Simulation summary

Task: estimate the SCAN result for a (11-20) slab of MgZn2Te3 (P3m1, No. 156) (8.7 Å thick).
Answer: ionization potential (IP) 5.6 eV